Computed values

r2SCAN+rVV10 predicts that AlEt3 adsorbed on W(110), with half a layer of O in threefold hollows (2×1) (undissociated, 0.88 molecules/nm²) (remark: at best metastable, as a reacted form is lower in r2SCAN+rVV10) has a sum of the net atomic Bader charges over the adsorbate of 0.23 e and a work function shift upon adsorption of -0.31 eV.